Simulation summary

We ran r2SCAN+rVV10 on BiGaZrO5 [C2, #5] (no spin) and found that its average volume per atom is 12.8 Å³/atom.
We ran r2SCAN+rVV10 on La2FeTe4 [P-1, #2] and found that its calculated electronic band gap is 0.36 eV.